Computed values

Ba-doped monoclinic HfO2 (P21/c) with Ba on 3.12% of cation sites and charge-compensating vacancies on 1.56% of O sites, 0 GPa, Hf31BaO63 quasirandom supercell, single configuration / DFT-r2SCAN (remark: not checked against measurements) / energy relative to the polar Pca21 phase: -45.0 meV per formula unit
t-HfO2 (space group P42/nmc) with 6.25% Si placed in adjacent cation planes in turn, the planes perpendicular to b of the polar phase, no applied stress or strain, modeled with a Hf30Si2O64 cell / r²SCAN+rVV10 (remark: this method missed its lab check) / energy relative to the polar Pca21 phase: -34.9 meV per formula unit
monoclinic (P21/c) HfO2 with Dy on 18.8% of the cation sites and compensating vacancies on 4.69% of the O sites, stress-free, one quasi-random Hf26Dy6O61 cell / r²SCAN+rVV10 (remark: not checked against measurements; the polar phase is strongly distorted) / energy relative to the polar Pca21 phase: 0.7 meV per formula unit
non-polar orthorhombic (Pbcn) HfO2 with Gd on 6.25% of the cation sites and Nb on 6.25% of the cation sites, stress-free, one quasi-random Hf28Gd2Nb2O64 cell / DFT-r2SCAN (remark: not checked against measurements) / energy relative to the polar Pca21 phase: 19.0 meV per formula unit
P42/nmc tetragonal HfO2, Co on 9.38% of cation sites, compensating O vacancies on 4.69% of O sites, 0 GPa, Hf29Co3O61 quasirandom supercell, single configuration / DFT-PBEsol (remark: the same calculation in r2SCAN+rVV10 missed its lab check; the tetragonal cell is distorted, and is tetragonal only on average) / energy relative to the polar Pca21 phase: -30.2 meV per formula unit
non-polar orthorhombic (Pbcn) Hf0.5Zr0.5O2 with Sc on 6.25% of the cation sites, compensating vacancies on 1.56% of the O sites and uncompensated vacancies on 1.56% of the O sites, 0 GPa, Hf15Zr15Sc2O62 quasirandom supercell, single configuration / DFT-r2SCAN (remark: not checked against measurements; an electronic state is unsure) / energy relative to the polar Pca21 phase: 80.6 meV per formula unit
P42/nmc tetragonal ZrO2, Mn on 9.38% of cation sites, compensating O vacancies on 4.69% of O sites, 0 GPa, Zr29Mn3O61 quasirandom supercell, single configuration / DFT-r2SCAN (remark: the same calculation in r2SCAN+rVV10 missed its lab check; a more distorted form of the stress-free polar phase is lower; an electronic state is unsure) / energy relative to the polar Pca21 phase: -30.5 meV per formula unit
tetragonal P42/nmc phase of ZrO2 with 4.69% of the O sublattice left vacant without charge compensation, no applied stress or strain, modeled with a Zr32O61 cell / r²SCAN+rVV10 (remark: this method missed its lab check) / energy relative to the polar Pca21 phase: 13.3 meV per formula unit
t-phase ZrO2 (space group P42/nmc) with 6.25 cation% Te, 0 GPa, Zr30Te2O64 quasirandom supercell, single configuration / DFT-PBEsol (remark: the same calculation in r2SCAN+rVV10 missed its lab check) / energy relative to the polar Pca21 phase: 43.0 meV per formula unit
yttrium and tantalum co-doped HfO2, antipolar orthorhombic phase (Pbca), at 12.5% and 12.5% of cation sites, respectively, 0 GPa, Hf24Y4Ta4O64 quasirandom supercell, single configuration / DFT-PBEsol (remark: not checked against measurements) / energy relative to the polar Pca21 phase: -13.3 meV per formula unit
monoclinic (P21/c) HfO2 with Pb on 9.38% of the cation sites and compensating vacancies on 4.69% of the O sites, stress-free, one quasi-random Hf29Pb3O61 cell / HSE06 on r²SCAN+rVV10 geometries (remark: not checked against measurements) / energy relative to the polar Pca21 phase: -21.0 meV per formula unit
(In, Ta) co-doped monoclinic HfO2 (P21/c) with 6.25% In and 6.25% Ta on the cation sites, 0 GPa, Hf28In2Ta2O64 quasirandom supercell, single configuration / r²SCAN+rVV10 (remark: not checked against measurements) / energy relative to the polar Pca21 phase: -37.2 meV per formula unit
La-W co-doped Pbcn HfO2 (6.25 cat.% La, 3.12 cat.% W), 0 GPa, Hf29La2WO64 quasirandom supercell, single configuration / r²SCAN+rVV10 (remark: not checked against measurements) / energy relative to the polar Pca21 phase: 52.0 meV per formula unit
antipolar Pbca phase of ZrO2 with 3.12% of the cations replaced by Y, another 3.12% by Ga and 1.56% of the O atoms removed for charge compensation, 0 GPa, Zr30YGaO63 quasirandom supercell, single configuration / DFT (LDA) (remark: not checked against measurements) / energy relative to the polar Pca21 phase: -10.6 meV per formula unit
tetragonal (P42/nmc) HfO2 with Al on 6.25% of the cation sites and Ta on 6.25% of the cation sites, stress-free, one quasi-random Hf28Al2Ta2O64 cell / DFT (LDA) (remark: the same calculation in r2SCAN+rVV10 missed its lab check; the tetragonal cell is distorted, and is tetragonal only on average) / energy relative to the polar Pca21 phase: 29.6 meV per formula unit
ZrO2 in the monoclinic P21/c phase, at zero stress / DFT-r2SCAN (remark: not checked against measurements) / energy relative to the polar Pca21 phase: -50.4 meV per formula unit
tetragonal (P42/nmc) Hf0.5Zr0.5O2 with Ge on 3.12% of the cation sites, stress-free, one quasi-random Zr16Hf15GeO64 cell / r²SCAN+rVV10 (remark: this method missed its lab check) / energy relative to the polar Pca21 phase: 21.8 meV per formula unit
P21/c ZrO2 co-doped with 3.12% La and 3.12% Ga on the cation sublattice, charge-compensated by vacancies on 1.56% of O sites, 0 GPa, Zr30LaGaO63 quasirandom supercell, single configuration / DFT (LDA) (remark: not checked against measurements) / energy relative to the polar Pca21 phase: -19.9 meV per formula unit
Y-substituted Pbca Hf0.5Zr0.5O2 (antipolar orthorhombic), Y/(all cations) = 12.5%, compensating O vacancy site fraction = 3.12%, 0 GPa, Hf14Zr14Y4O62 quasirandom supercell, single configuration / DFT-r2SCAN (remark: not checked against measurements) / energy relative to the polar Pca21 phase: -0.6 meV per formula unit
(Al, Ta) co-doped monoclinic Hf0.5Zr0.5O2 (P21/c) with 6.25% Al and 6.25% Ta on the cation sites, 0 GPa, Hf14Zr14Al2Ta2O64 quasirandom supercell, single configuration / DFT-PBEsol (remark: not checked against measurements) / energy relative to the polar Pca21 phase: -55.4 meV per formula unit
yttrium and tantalum co-doped ZrO2, antipolar orthorhombic phase (Pbca), at 6.25% and 6.25% of cation sites, respectively, 0 GPa, Zr28Y2Ta2O64 quasirandom supercell, single configuration / DFT-PBEsol (remark: not checked against measurements) / energy relative to the polar Pca21 phase: -11.5 meV per formula unit
tetragonal (P42/nmc) HfO2 with V on 12.5% of the cation sites and compensating vacancies on 3.12% of the cation sites, stress-free, one quasi-random Hf27V4O64 cell / r²SCAN+rVV10 (remark: this method missed its lab check; the tetragonal cell is distorted, and is tetragonal only on average) / energy relative to the polar Pca21 phase: -15.2 meV per formula unit
monoclinic (P21/c) ZrO2 with Ga on 3.12% of cation sites and F on 1.56% of anion sites, 0 GPa, Zr31GaO63F quasirandom supercell, single configuration / DFT (LDA) (remark: not checked against measurements) / energy relative to the polar Pca21 phase: -36.6 meV per formula unit
monoclinic (P21/c) HfO2 with Zn on 9.38% of the cation sites and compensating vacancies on 4.69% of the O sites, stress-free, one quasi-random Hf29Zn3O61 cell / HSE06 on r²SCAN+rVV10 geometries (remark: not checked against measurements) / energy relative to the polar Pca21 phase: -56.2 meV per formula unit
t-phase Hf0.25Zr0.75O2 (space group P42/nmc) with 3.12 cation% Ce, 0 GPa, Zr24Hf7CeO64 quasirandom supercell, single configuration / DFT-r2SCAN (remark: the same calculation in r2SCAN+rVV10 missed its lab check) / energy relative to the polar Pca21 phase: 36.3 meV per formula unit
P42/nmc tetragonal Hf0.5Zr0.5O2, Ba on 3.12% of cation sites, compensating O vacancies on 1.56% of O sites, 0 GPa, Zr16Hf15BaO63 quasirandom supercell, single configuration / DFT-r2SCAN (remark: the same calculation in r2SCAN+rVV10 missed its lab check; the tetragonal cell is distorted, and is tetragonal only on average) / energy relative to the polar Pca21 phase: 38.7 meV per formula unit
P42/nmc tetragonal ZrO2, Fe on 6.25% of cation sites, compensating O vacancies on 1.56% of O sites, 0 GPa, Zr30Fe2O63 quasirandom supercell, single configuration / DFT (LDA) (remark: the same calculation in r2SCAN+rVV10 missed its lab check) / energy relative to the polar Pca21 phase: -10.7 meV per formula unit
tetragonal (P42/nmc) ZrO2 with Ge on 6.25% of the cation sites and uncompensated vacancies on 3.12% of the O sites, stress-free, one quasi-random Zr30Ge2O62 cell / r²SCAN+rVV10 (remark: this method missed its lab check) / energy relative to the polar Pca21 phase: -16.0 meV per formula unit
Nd-doped monoclinic HfO2 (P21/c) with Nd on 12.5% of cation sites and charge-compensating vacancies on 3.12% of O sites, 0 GPa, Hf28Nd4O62 quasirandom supercell, single configuration / DFT-PBEsol (remark: not checked against measurements; the polar phase is strongly distorted) / energy relative to the polar Pca21 phase: -24.3 meV per formula unit
La-doped monoclinic HfO2 (P21/c) with La on 18.8% of cation sites and charge-compensating vacancies on 4.69% of O sites, 0 GPa, Hf26La6O61 quasirandom supercell, single configuration / HSE06 on r²SCAN+rVV10 geometries (remark: not checked against measurements; the polar phase is strongly distorted) / energy relative to the polar Pca21 phase: -7.5 meV per formula unit
antipolar Pbca ZrO2 doped with 12.5 cat.% Ce that successively fills adjacent cation planes perpendicular to the b axis of the polar phase, no applied stress or strain, modeled with a Zr28Ce4O64 cell / DFT-PBEsol (remark: not checked against measurements) / energy relative to the polar Pca21 phase: -3.6 meV per formula unit
In-doped monoclinic HfO2 (P21/c) with In on 12.5% of cation sites and charge-compensating vacancies on 3.12% of O sites, 0 GPa, Hf28In4O62 quasirandom supercell, single configuration / DFT (LDA) (remark: not checked against measurements) / energy relative to the polar Pca21 phase: -40.5 meV per formula unit